Simulation summary

crystal  case  method  mean formation energy per adsorbate (13.5 per nm², against SiH4(g) and H2(g)) [eV]  mean formation energy per adsorbate (16.2 per nm², against SiH4(g) and H2(g)) [eV]
atomic silicon overlayer on the molybdenum (321) surface  surface cell area 1.11 nm²  optB88-vdW//rev-vdW-DF2  -0.91  -0.78